SiCl4 adsorbate on the NiSi(111) slab with mixed Ni–Si termination and a pre-existing adlayer of 2.6 PF3 units per nm², 1.16 nm² cell
functional: optB88-vdW//rev-vdW-DF2
remark: the same calculation in rev-vdW-DF2 missed its lab check on clean surfaces
surface binding energy of the adsorbate, Eb (negative if bound): -0.55 eV
change in E_ads with respect to the pristine surface (positive = less strongly bound): -0.03 eV

MoOCl3 adsorbed on Mo(110) precovered with 10.7 Si per nm², 1.12 nm² cell
functional: rev-vdW-DF2
remark: this method missed its lab check on clean surfaces; the surface itself rearranges
surface binding energy of the adsorbate, Eb (negative if bound): -2.39 eV